compound; space group; functional; remark; energy of mixing from TaW3Mo2 and TaTi3Mo2 in the P4/mmm structure [meV/atom]
TaTi₂WMo₂; P4/mmm; LDA; doubtful: it includes the strain energy of another functional's geometry; 10.75